Computed values

With PBE, we obtain for Bi2TiAlO6 (space group P4/mmm) (at 6 GPa) a relative volume change of -3.076 %.
With PBE, we obtain for ruthenium niobium nitride (RuNbN2) (space group P4/mmm, #123) (at a pressure of 3 GPa) a relative volume change of -0.957 %.
Calculations on PdCo2RuGe2 (space group P-6m2) (at 5 GPa) with PBE yield a relative volume change of -2.955 %.
Calculations on intermetallic Mn6PtAl2 (space group P-62m, #189) (at a pressure of 15 GPa) with PBEsol (remark: doubtful) yield a relative volume change of -5.406 %.
With PBE, we obtain for zirconium niobium carbide (Zr3Nb2C5) (space group I4/mmm, #139) (at a pressure of 5 GPa) a relative volume change of -1.904 %.
Calculations on rubidium silver bismuth chloride (space group P4/mmm, #123) (at a pressure of 8 GPa) with PBE yield a relative volume change of -20.51 %.
Calculations on Zr3Ti2O10 (space group I4/mmm) (at 3 GPa) with PBE yield a relative volume change of -1.227 %.
Calculations on SrNbO2Se (space group P4/mmm, #123) (at a pressure of 15 GPa) with LDA yield a relative volume change of -9.004 %.
Calculations on 3R-WS2 (space group R3m) (at 1 GPa) with PBE+D3(BJ) yield a relative volume change of -1.816 %.
With PBEsol, we obtain for palladium nickel silicide (PdNiSi2) (space group P4mm, #99) (at a pressure of 3 GPa) a relative volume change of -1.609 %.
With r2SCAN, we obtain for BiSbSe3 (space group R3m, #160) (at a pressure of 4 GPa) a relative volume change of -7.587 %.
Calculations on lanthanum scandium aluminum oxide (La2ScAlO6) (space group P4/mmm, #123) (at a pressure of 5 GPa) with r2SCAN yield a relative volume change of -2.488 %.
With PBE, we obtain for NaLiAs2F12 (space group R-3m, #166) (at a pressure of 1.5 GPa) a relative volume change of -4.716 %.
Calculations on In3GaSe2S2 (space group P3m1) (at 1.5 GPa) with PBE+D3(BJ) yield a relative volume change of -4.465 %.
Calculations on AlSbO4 (space group P3121) (at 6 GPa) with PBE yield a relative volume change of -18.72 %.
With PBEsol, we obtain for cesium rubidium strontium iodide (CsRbSr2I6) (space group P4/mmm, #123) (at a pressure of 1 GPa) a relative volume change of -5.680 %.
With PBE, we obtain for titanium orthosilicate (space group I41md, #109) (at a pressure of 3 GPa) a relative volume change of -1.290 %.
Calculations on TaVS5 (space group I4mm) (at 4.5 GPa) with PBEsol yield a relative volume change of -8.460 %.
Calculations on GaAlNP (space group R3m, #160) (at a pressure of 8 GPa) with PBE yield a relative volume change of -6.691 %.
Calculations on Gd2SiWO8 (space group I-4, #82) (at a pressure of 4 GPa) with PBEsol yield a relative volume change of -2.398 %.
Calculations on lead bismuth niobium oxide (Pb2BiNbO6) (space group P4/mmm, #123) (at a pressure of 6 GPa) with r2SCAN yield a relative volume change of -4.219 %.
Calculations on β-Zr2N2S (at a pressure of 3 GPa) with PBEsol yield a relative volume change of -1.660 %.
Calculations on Pb3Ge2Se5 (space group R-3m) (at 0.5 GPa) with PBEsol yield a relative volume change of -0.848 %.
With PBEsol, we obtain for NbSi4C3Ge2 (space group P3m1) (at 3 GPa) a relative volume change of -2.123 %.
Calculations on kesterite-type CZTSe (at a pressure of 2 GPa) with PBE yield a relative volume change of -3.229 %.
Calculations on intermetallic Pd3In3Sn2 (space group R3m, #160) (at a pressure of 4 GPa) with PBE yield a relative volume change of -6.444 %.
Calculations on HfO2 (space group P42/nmc) (at 3 GPa) with LDA yield a relative volume change of -1.297 %.
With r2SCAN+D3(BJ), we obtain for AlB3N3As (space group P3m1) (at 2 GPa) a relative volume change of -3.701 %.
With PBEsol, we obtain for lanthanum gallium aluminum oxide (La2GaAlO6) (space group P4/mmm, #123) (at a pressure of 7.5 GPa) a relative volume change of -3.375 %.
Calculations on intermetallic NbMoCu6 (space group P-6m2, #187) (at a pressure of 8 GPa) with r2SCAN yield a relative volume change of -3.943 %.
With PBE, we obtain for nickel mercury silicide (Ni2HgSi) (space group P4/mmm, #123) (at a pressure of 16 GPa) a relative volume change of -8.791 %.
With PBE, we obtain for indium aluminum antimonide (InAlSb2) (space group R3m, #160) (at a pressure of 1 GPa) a relative volume change of -2.211 %.